DFT results

Formula & Symmetry & System & Theory & Remark & Result & expt. \\
\hline
Al1 In1 O6 Sn1 Sr1 & R3 & - & LDA & - & mean electronic relative permittivity 4.199; long-wavelength refractive index (mean over directions) 2.049; birefringence (extraordinary less ordinary index) -0.013 & - \\
B1 Ba1 O3 & P1 & at 4.5 GPa & r2SCAN+D3(BJ) & - & mean electronic relative permittivity 2.987; long-wavelength refractive index (mean over directions) 1.728 & - \\
Ba2SrCdS4 & P2/m & - & PBEsol & - & mean electronic relative permittivity 5.952; long-wavelength refractive index (mean over directions) 2.440 & - \\
Mg2 O7 V2 & C2/m & - & AM05 & - & mean electronic relative permittivity 4.335; long-wavelength refractive index (mean over directions) 2.082 & - \\
K1 P1 S3 & Immm & - & PBEsol & - & mean electronic relative permittivity 4.426; long-wavelength refractive index (mean over directions) 2.104 & - \\
Ba1 I6 Rb2 Sr1 & R3 & - & PBEsol & - & mean electronic relative permittivity 3.157; long-wavelength refractive index (mean over directions) 1.777; birefringence (extraordinary less ordinary index) -0.006 & - \\
Al1 Cl5 Cs2 & I4mm & - & HLE16 & - & mean electronic relative permittivity 2.092; long-wavelength refractive index (mean over directions) 1.446; birefringence (extraordinary less ordinary index) -0.022 & - \\
Ag1 Sb1 Te2 & Pnma & - & PBEsol & doubtful & mean electronic relative permittivity 20.85; long-wavelength refractive index (mean over directions) 4.566 & - \\
As1 P1 Pd1 Rb2 & P2$_1$/m & (001)-plane biaxial strain: -1.2% & PBEsol & doubtful & mean electronic relative permittivity 7.776; long-wavelength refractive index (mean over directions) 2.788 & - \\
Be2 P3 Sb1 Si2 & C2 & - & N12 & doubtful & mean electronic relative permittivity 10.44; long-wavelength refractive index (mean over directions) 3.231 & - \\
ZnSiN2 & I-42d & -1% biaxial strain in the (110) plane & GAM & - & mean electronic relative permittivity 4.826; long-wavelength refractive index (mean over directions) 2.197 & ZnSiN2 (Pna21): refractive index 2.179 (film, at 676.4 nm, in the basal plane, TE min guided mode, assumed to be n_x) \\
Br6 Cs2 Th1 & P-3m1 & - & r2SCAN+D4 & - & mean electronic relative permittivity 3.074; long-wavelength refractive index (mean over directions) 1.753; birefringence (extraordinary less ordinary index) -0.027 & - \\